We ran r2SCAN+D4 on methyl cyanide in Cmc2$_1$, orthorhombic (external pressure of 3 GPa) and found that its CBM effective mass is 1.02 m₀.
When ordered Mg$_{0.5}$Hg$_{0.25}$Zn$_{0.25}$Te in P3m1, trigonal is calculated with LDA (VWN), the CBM effective mass is 0.05 m₀.
We ran r²SCAN on K$_2$BiSbO$_4$ in C2, monoclinic and found that its CBM effective mass is 0.61 m₀.
When C$_{10}$H$_6$Cl$_2$N$_2$S$_2$ in P-1, triclinic (external pressure of 1 GPa) is calculated with PBEsol+D3(BJ), the CBM effective mass is 0.95 m₀.